Simulation summary

According to DD-PBE0 on HSE06 geometries, Y at the Al position adjacent to an O-site vacancy (Y_Al–V_O) in α-Al2O3 (R-3c) (charge +1, spin 1/2, about C1 symmetry) has a net spin on all the Al atoms of 0.48 electrons, a net spin on all the O atoms of 0.28 electrons and a net spin on all the Y atoms of 0.24 electrons.